PBEsol on HSE06 geometries run on theta-aluminum oxide (space group No. 12), O vacancy neighboring the O vacancy (VO–VO), charge -1, spin 1/2, on the O site with 3 Al at a mean 1.83 Å and the O site with 3 Al at a mean 1.79 Å, about C1 symmetry, nucleus: O with 3 Al at 1.79 to 1.87 Å, 4.2 Å from the atom with the most spin finished: isotropic ¹⁷O hyperfine coupling a = -41.4 MHz, axial ¹⁷O hyperfine coupling b (A∥ = a + 2b) = -2.23 MHz, quadrupole coupling eQVzz/h of ¹⁷O = 2.37 MHz, net spin on the atom (in its Voronoi cell) = 0.021 electrons
PBEsol on HSE06 geometries run on monoclinic hafnia, La substitutional on Hf (LaHf), charge +2, spin 3/2, about C1 symmetry, nucleus: O with 3 Hf at 2.09 to 2.24 Å and 1 O at 2.31 Å, 8.01 Å from the atom with the most spin (remark: a lower, rearranged state exists) finished: isotropic ¹⁷O hyperfine coupling a = -10.1 MHz, axial ¹⁷O hyperfine coupling b (A∥ = a + 2b) = -18.3 MHz, quadrupole coupling eQVzz/h of ¹⁷O = -5.44 MHz, net spin on the atom (in its Voronoi cell) = 0.363 electrons
r2SCAN on HSE06 geometries run on ordered Hf0.5Zr0.5O2 (space group No. 7), Sc substitutional on Hf neighboring interstitial H (Sc_Hf–H_i), polar orthorhombic phase, Hf and Zr in alternate (001) planes, charge +1, spin 1/2, about C1 symmetry, nucleus: O with 2 Hf at 2.02 to 2.23 Å and 1 Zr at 2.17 Å, 2.57 Å from the atom with the most spin (remark: in a test radical the isotropic part was over 25% off the all-electron value) finished: isotropic ¹⁷O hyperfine coupling a = -21.0 MHz, axial ¹⁷O hyperfine coupling b (A∥ = a + 2b) = -19.7 MHz
PBEsol on HSE06 geometries run on monoclinic ZrO2 (space group P21/c), F on O's site next to Si on Zr's site, charge 0, spin 1/2, on the O site with 4 Zr at a mean 2.21 Å, about C1 symmetry, nucleus: O with 3 Zr at 2.08 to 2.18 Å, 2.67 Å from the atom with the most spin (remark: this charge is never the stable one) finished: isotropic ¹⁷O hyperfine coupling a = -23.2 MHz, axial ¹⁷O hyperfine coupling b (A∥ = a + 2b) = -3.12 MHz, quadrupole coupling eQVzz/h of ¹⁷O = 0.75 MHz, net spin on the atom (in its Voronoi cell) = 0.038 electrons
DD-PBE0 on HSE06 geometries run on β-Ga2O3 (space group C2/m), Mg on Ga's site next to Mg on Ga's site, charge +1, spin 3/2, on the Ga site with 6 O at a mean 2.00 Å and the Ga site with 6 O at a mean 2.00 Å, about C1 symmetry, nucleus: O with 2 Ga at 1.91 to 2.10 Å and 1 Mg at 2.14 Å, 3.15 Å from the atom with the most spin finished: isotropic ¹⁷O hyperfine coupling a = -18.0 MHz, axial ¹⁷O hyperfine coupling b (A∥ = a + 2b) = -43.7 MHz, quadrupole coupling eQVzz/h of ¹⁷O = -14.3 MHz, net spin on the atom (in its Voronoi cell) = 0.887 electrons